First-principles data

PBEsol on r²SCAN geometries gives a Ge dopant on an Al site in Ti2AlC (space group P6_3/mmc) (remark: not checked against measurements) a solution energy of Ge relative to bulk Ge and bulk Al of -0.69 eV.